Computed values

Within r2SCAN+rVV10, charge-compensated Er-doped tetragonal HfO$_2$ (P42/nmc) with Er on 6.25% of cation sites and vacancies on 1.56% of O sites (ε$_{xx}$ = ε$_{yy}$ = 0% referred to the polar phase's (111) plane, this phase's own lowest-energy orientation, one SQS realization, Hf$_{30}$Er$_2$O$_{63}$) (remark: the tetragonal cell is distorted, and is tetragonal only on average) is found to have an effective coordination number (ECN) of Er of 7.5, a mean bond distance of Er to its bonded neighbours of 2.304 Å, an effective coordination number (ECN) of Hf of 6.7, a mean bond distance of Hf to its bonded neighbours of 2.136 Å, an effective coordination number (ECN) of O of 3.4 and a mean bond distance of O to its bonded neighbours of 2.145 Å.